First-principles data

formula & space group & system & theory & remark & result \\
\hline
BaCaAuP & #216 & - & SevenNet-l3i5 (machine-learned potential) & - & ΔEf -0.85 eV atom⁻¹ \\
BaAgSn3 & #107 & - & r²SCAN+rVV10 & - & V/N 28.5 Å^3/atom \\
ZrHfSe2Te2 & #10 & - & optB86b-vdW & - & ΔEf -1.10 eV atom⁻¹ \\
K2Li2PtO4 & #12 & uniaxial strain ε = +0.5% along [001] & MACE-MPA-0 (machine-learned potential) & - & E(ε) − E(0) 0.074 meV/atom; applied uniaxial stress (σ > 0 for tension) 0.373 GPa \\
CaZnO2 & #115 & - & DFT-PBEsol & - & reciprocal of the direction-averaged inverse hole effective mass 3.168 m_0 \\
Ga4AlBN6 & #146 & at 4 GPa & hybrid DFT (HSE06) & - & lowest optical-branch frequency at the BZ center (negative for an imaginary mode) 167.4 cm^-1 \\
La4AlGa3 & #8 & - & DFT-PBEsol & - & calculated band gap Eg 0.00 eV \\
ZnGa2SeSTe2 & #1 & under biaxial strain of -3% in the (100) plane, other dimensions fixed & DFT-PBEsol & without LO-TO splitting & highest Γ-point phonon frequency 336 cm^-1 \\